First-principles data

- Na2Li2TeSe (space group R3m), (11-20) surface, 9.4 Å film: r2SCAN+D3(BJ) CBM depth below vacuum 1.82 eV